With DFT (PBEsol), we obtain for a 2D sheet of WS₂ (tungsten disulphide) (bilayer, one layer rotated by 180°, S at the hollow site) an ionization energy of 5.32 eV.